- Mg2SnSiO6 (space group R3): HSE06 hybrid DFT (remark: doubtful: it includes the strain energy of another functional's geometry) energy of mixing from MgSiO3 and MgSnO3 in the R-3 structure 37.19 meV/atom